{"formula": "an isolated pair of neutral Cl and Ge atoms", "case": "lowest electronic state found, relative to the separate atoms", "xc": "scalar-relativistic LDA", "remark": "not checked against measurements", "interaction energy (1.1 Å apart) [eV]": 54.75, "interaction energy (1.2 Å apart) [eV]": 34.19, "interaction energy (1.3 Å apart) [eV]": 20.22, "interaction energy (1.4 Å apart) [eV]": 10.87, "interaction energy (1.5 Å apart) [eV]": 4.721, "interaction energy (1.6 Å apart) [eV]": 0.743}